Calculated properties

## Ga6AlAs7 (I-4m2, #119), arsenic-site phosphorus (P_As) (site 4 of 4), 1 out of 14
DFT-PBEsol results
ΔE_sub: -0.20 eV

## chalcopyrite AISe (I-42d, #122), silver-site calcium (Ca_Ag), 1 out of 8
PET-OMat-S (machine-learned potential) results
ΔE_sub: -2.74 eV

## cubic magnesium dioxide, magnesium-site ruthenium (Ru_Mg), 1 out of 8
DFT (r2SCAN) results
ΔE_sub: 4.30 eV

## HfZrSi2 (Amm2), Ge substituting for Si (next to 4 Hf, 2 Si and 3 Zr), 1 in 12
DFT-PBEsol results
ΔE_sub: 0.36 eV